Simulation summary

K2SnO6H6 [R-3, No. 148] was studied in r2SCAN meta-GGA, where its root-mean-square displacement of hydrogen along the c axis at 298 K equals 0.164 Å and its rms vibrational amplitude of hydrogen in a direction perpendicular to c at 298 K equals 0.162 Å.
Within r2SCAN meta-GGA, PdFeTi2Sb2 [I-42d, No. 122] is found to have a root-mean-square displacement of antimony along the c axis at 298 K of 0.067 Å and an rms vibrational amplitude of antimony in a direction perpendicular to c at 298 K of 0.067 Å.